DFT results

Crystal; Symmetry; System; Method; Remark; Result
Heusler Co2FeSi; -; substitutional silver on the iron site (Ag_Fe), 1/8 substitution; HSE06 hybrid DFT; -; "density of states N(E) averaged over approximately EF ± 0.4 eV 0.231 states/eV per atom; spin polarization near EF 1.09 %; total magnetization of the cell 43.08 Bohr magnetons; highest spin magnetic moment among all atomic sites 3.293 Bohr magnetons"
Ti3W5; C2/m; neutral titanium on the tungsten site (Ti_W) (next to 2 Ti and 6 W), supercell of 24 atoms; SOGGA; -; density of states N(E) averaged over approximately EF ± 0.4 eV 1.054 states/eV per atom
Ta3Sn; Pm-3n; substitutional beryllium on the tin site (Be_Sn), dopant: Be, 25%; TASK; doubtful: the average over energy may be far from the value at the Fermi level itself, and can even change the other way; density of states N(E) averaged over approximately EF ± 0.4 eV 0.881 states/eV per atom
Si11C3; Cm; substitutional tin on the silicon site (Sn_Si) (site 7 of 11), 1/33 substitution; HISS+SOC; -; density of states N(E) averaged over approximately EF ± 0.4 eV 0.074 states/eV per atom
Sc3Rh4Ga; R-3m; neutral gallium on the scandium site (Ga_Sc) (14-fold site), supercell of 32 atoms; GGA-PBEsol; -; density of states N(E) averaged over approximately EF ± 0.4 eV 0.358 states/eV per atom
PtTe2; P-3m1; substitutional bismuth on the platinum site (Bi_Pt), 1/9 substitution; GGA-PBEsol; doubtful: it relaxed to a cell whose proportions differ from the given one's by over 8%; density of states N(E) averaged over approximately EF ± 0.4 eV 0.406 states/eV per atom
CoAuIn3; P3m1; -; HISS; -; density of states N(E) averaged over approximately EF ± 0.4 eV 0.251 states/eV per atom
TaNbWCo9; C2; -; HSE06 hybrid DFT; -; density of states N(E) averaged over approximately EF ± 0.4 eV 0.482 states/eV per atom
V4CrRh; P2/m; -; AM05; -; density of states N(E) averaged over approximately EF ± 0.4 eV 0.783 states/eV per atom
VCo3; R-3m; -; r²SCAN+rVV10; -; density of states N(E) averaged over approximately EF ± 0.4 eV 0.849 states/eV per atom
Ti4C2AsP; P-6m2; -; r2SCAN meta-GGA; -; density of states N(E) averaged over approximately EF ± 0.4 eV 0.516 states/eV per atom
Ir7Zn; Fm-3m; neutral vacant iridium site (Vac_Ir) (next to 10 Ir and 2 Zn), supercell of 32 atoms; HSE06 hybrid DFT; -; density of states N(E) averaged over approximately EF ± 0.4 eV 0.575 states/eV per atom